DFT results

intermetallic CuAl2 (space group I4/mcm), freestanding (101) thin film (t = 1.12 nm), 18 atomic layers, both faces Al-terminated and cut 0.34 Å above the next Cu layer, with 4.3 F atoms/nm² adsorbed in an ordered layer on the top face, 300 K, current along [010] by RPBE on rescaled r²SCAN geometries (remark: not checked against measurements) -> ballistic-limit G/W 7.28 G₀/nm, ballistic Landauer conductance per cross-sectional area G/A 0.492 ×10¹⁵ S/m², ratio of ballistic conductance per cross-sectional area to that of the bulk 0.522, CRTA conductivity divided by the bulk value at identical τ 0.306